Calculated properties

At the DD-r2SCAN level, the Va_O–N_O pair in orthorhombic hafnium oxide [Pca2₁, No. 29] (energetically preferred configuration in each charge state) (remark: the supercell may bias an open shell's anisotropy; not checked against measurements) shows a P_min (q = 0), lowest principal value of the elastic dipole tensor Pij (P > 0 for expansion) of -3.0 eV, a second-largest principal component of the elastic dipole tensor for charge state 0 (positive if the defect expands the lattice) of 1.0 eV and a largest principal value of the elastic dipole tensor in charge state 0 (positive for lattice expansion) of 5.0 eV.
According to r2SCAN, the Va_Al–Zn_Al pair in aluminum nitride (lowest-energy state along the hop path) (remark: the pair may not be bound; a rival form or path lies close; not checked against measurements) has a lowest eigenvalue of the elastic dipole tensor in charge state -4, with the Fermi level at the VBM (positive for lattice expansion) of -11.7 eV, an intermediate principal component of the defect elastic dipole in charge state -4, Fermi energy at the valence-band maximum, positive for a defect that expands the host of 32.6 eV and a most positive principal value of the elastic dipole tensor for charge state -4, Fermi level pinned at the VBM (positive for an expansive defect) of 32.9 eV.
At the DD-r2SCAN level, P on Ge's site next to interstitial F in zinc-blende SiGe [F-43m] (an ordered alloy, in its lowest form at each charge) (remark: not checked against measurements) shows a P_min (q = 0), lowest principal value of the elastic dipole tensor Pij (P > 0 for expansion) of 1.4 eV, a second-largest principal component of the elastic dipole tensor for charge state 0 (positive if the defect expands the lattice) of 1.4 eV and a largest principal value of the elastic dipole tensor in charge state 0 (positive for lattice expansion) of 1.7 eV.
According to r2SCAN, the Bᵢ defect in monoclinic IGZO [P2/m, No. 10] (cation-ordered structure, lowest-energy configuration along the migration path) (remark: a rival form or path lies close; not checked against measurements) has a lowest eigenvalue of the elastic dipole tensor in charge state +3, with the Fermi level at the VBM (positive for lattice expansion) of 6.4 eV, an intermediate principal component of the defect elastic dipole in charge state +3, Fermi energy at the valence-band maximum, positive for a defect that expands the host of 13.9 eV and a most positive principal value of the elastic dipole tensor for charge state +3, Fermi level pinned at the VBM (positive for an expansive defect) of 34.7 eV.
According to r2SCAN, the Liᵢ defect in bixbyite indium oxide (lowest-energy state along the hop path) (remark: not checked against measurements) has a lowest eigenvalue of the elastic dipole tensor in charge state +1, with the Fermi level at the VBM (positive for lattice expansion) of 4.7 eV, an intermediate principal component of the defect elastic dipole in charge state +1, Fermi energy at the valence-band maximum, positive for a defect that expands the host of 5.9 eV and a most positive principal value of the elastic dipole tensor for charge state +1, Fermi level pinned at the VBM (positive for an expansive defect) of 7.9 eV.
At the DD-r2SCAN level, B on Si's site in α-quartz SiO2 [P3221] (in its lowest form at each charge) (remark: the supercell may bias an open shell's anisotropy; not checked against measurements) shows a P_min (q = 0), lowest principal value of the elastic dipole tensor Pij (P > 0 for expansion) of -3.8 eV, a second-largest principal component of the elastic dipole tensor for charge state 0 (positive if the defect expands the lattice) of -2.8 eV and a largest principal value of the elastic dipole tensor in charge state 0 (positive for lattice expansion) of 2.4 eV.
According to r2SCAN, the Snᵢ defect in 4H-silicon carbide (lowest-energy state along the hop path) (remark: depends on the cell's size; not checked against measurements) has a P_min (q = 0), lowest principal value of the elastic dipole tensor Pij (P > 0 for expansion) of 21.0 eV, a second-largest principal component of the elastic dipole tensor for charge state 0 (positive if the defect expands the lattice) of 31.1 eV and a largest principal value of the elastic dipole tensor in charge state 0 (positive for lattice expansion) of 55.2 eV.
According to PBEsol, the Pᵢ defect in hafnon (hafnium silicate) (lowest-energy state along the hop path) (remark: not checked against measurements) has a lowest eigenvalue of the elastic dipole tensor in charge state -1, with the Fermi level at the VBM (positive for lattice expansion) of 9.0 eV, an intermediate principal component of the defect elastic dipole in charge state -1, Fermi energy at the valence-band maximum, positive for a defect that expands the host of 19.4 eV and a most positive principal value of the elastic dipole tensor for charge state -1, Fermi level pinned at the VBM (positive for an expansive defect) of 33.0 eV.
At the r2SCAN level, the Hᵢ–As_C pair in cubic carbon [Fd3̄m, No. 227] (energetically preferred configuration in each charge state) (remark: the pair may not be bound) shows a lowest eigenvalue of the elastic dipole tensor in charge state +1, with the Fermi level at the VBM (positive for lattice expansion) of 34.2 eV, an intermediate principal component of the defect elastic dipole in charge state +1, Fermi energy at the valence-band maximum, positive for a defect that expands the host of 36.4 eV and a most positive principal value of the elastic dipole tensor for charge state +1, Fermi level pinned at the VBM (positive for an expansive defect) of 66.0 eV.
At the HSE06 level, the Fe_Ga defect in gallium nitride (energetically preferred configuration in each charge state) (remark: not checked against measurements) shows a lowest eigenvalue of the elastic dipole tensor in charge state -1, with the Fermi level at the VBM (positive for lattice expansion) of 2.6 eV, an intermediate principal component of the defect elastic dipole in charge state -1, Fermi energy at the valence-band maximum, positive for a defect that expands the host of 3.6 eV and a most positive principal value of the elastic dipole tensor for charge state -1, Fermi level pinned at the VBM (positive for an expansive defect) of 5.2 eV.
At the r2SCAN level, Hf on Si's site in β-Si3N4 [P63/m] (in its lowest form at each charge) (remark: not checked against measurements) shows a P_min (q = 0), lowest principal value of the elastic dipole tensor Pij (P > 0 for expansion) of 13.8 eV, a second-largest principal component of the elastic dipole tensor for charge state 0 (positive if the defect expands the lattice) of 20.8 eV and a largest principal value of the elastic dipole tensor in charge state 0 (positive for lattice expansion) of 24.0 eV.
According to r2SCAN, the N_O defect in zinc oxide (energetically preferred configuration in each charge state) (remark: not checked against measurements) has a P_min (q = 0), lowest principal value of the elastic dipole tensor Pij (P > 0 for expansion) of -1.8 eV, a second-largest principal component of the elastic dipole tensor for charge state 0 (positive if the defect expands the lattice) of 1.0 eV and a largest principal value of the elastic dipole tensor in charge state 0 (positive for lattice expansion) of 1.3 eV.
According to HSE06, Ga on Mg's site next to a vacancy of Mg in MgO [Fm-3m] (in the lowest form on its migration path) (remark: a rival form or path lies close; not checked against measurements) has a lowest eigenvalue of the elastic dipole tensor in charge state -1, with the Fermi level at the VBM (positive for lattice expansion) of 1.6 eV, an intermediate principal component of the defect elastic dipole in charge state -1, Fermi energy at the valence-band maximum, positive for a defect that expands the host of 1.6 eV and a most positive principal value of the elastic dipole tensor for charge state -1, Fermi level pinned at the VBM (positive for an expansive defect) of 2.2 eV.
At the PBEsol level, the Beᵢ defect in β-gallium oxide [C2/m, No. 12] (lowest-energy state along the hop path) (remark: not checked against measurements) shows a lowest eigenvalue of the elastic dipole tensor in charge state +2, with the Fermi level at the VBM (positive for lattice expansion) of -1.3 eV, an intermediate principal component of the defect elastic dipole in charge state +2, Fermi energy at the valence-band maximum, positive for a defect that expands the host of 2.3 eV and a most positive principal value of the elastic dipole tensor for charge state +2, Fermi level pinned at the VBM (positive for an expansive defect) of 8.6 eV.
At the HSE06 level, interstitial Si in diamond cubic Si [Fd-3m] (in its lowest form at each charge) shows a lowest eigenvalue of the elastic dipole tensor in charge state -1, with the Fermi level at the VBM (positive for lattice expansion) of 0.4 eV, an intermediate principal component of the defect elastic dipole in charge state -1, Fermi energy at the valence-band maximum, positive for a defect that expands the host of 8.2 eV and a most positive principal value of the elastic dipole tensor for charge state -1, Fermi level pinned at the VBM (positive for an expansive defect) of 11.4 eV.
According to r2SCAN, Ti on Hf's site in HfZrO4 [Pc] (an ordered alloy, in its lowest form at each charge) (remark: the supercell may bias an open shell's anisotropy; not checked against measurements) has a lowest eigenvalue of the elastic dipole tensor in charge state -1, with the Fermi level at the VBM (positive for lattice expansion) of -3.4 eV, an intermediate principal component of the defect elastic dipole in charge state -1, Fermi energy at the valence-band maximum, positive for a defect that expands the host of 0.1 eV and a most positive principal value of the elastic dipole tensor for charge state -1, Fermi level pinned at the VBM (positive for an expansive defect) of 0.6 eV.